KCrZrS4 (potassium chromium zirconium sulfide) (space group Pm) was studied in DFT-r2SCAN, where its total magnetic moment per atom equals 0.00 μB per atom.